hexagonal NbSi₂ (P6₂22, hexagonal), Sb diffusion by exchange with a vacancy, on Si's site, paired with a vacancy of Si by DFT (r2SCAN) (remark: not checked against measurements) => vacancy–solute binding energy, positive for attraction 0.67 eV
cubic TaC (Fm3̄m, cubic), Be diffusion by exchange with a vacancy, on Ta's site, paired with a vacancy of Ta by optB86b-vdW on r2SCAN geometries (remark: not checked against measurements; the lowest pair isn't fully relaxed) => vacancy–solute binding energy, positive for attraction -0.08 eV
OsAl (Pm-3m), K migration by the vacancy mechanism, on Al's site, paired with a vacancy of Al by PBEsol on r2SCAN geometries (remark: not checked against measurements; in the lowest pair an atom of Os has filled the Al vacancy and left its own site empty) => vacancy–solute binding energy, positive for attraction 1.82 eV
cubic HfC (Fm3̄m, cubic), Pd diffusion by exchange with a vacancy, on Hf's site, paired with a vacancy of Hf by DFT (r2SCAN) (remark: not checked against measurements) => vacancy–solute binding energy, positive for attraction 1.98 eV